Simulation summary

Within r²SCAN+rVV10, rhombohedral Na₂BiInBr₆ (No. 146) is found to have a Bi–Br nearest-neighbor distance of 2.86 Å, a Na–Br nearest-neighbor distance of 2.90 Å and an In–Br nearest-neighbor distance of 3.18 Å.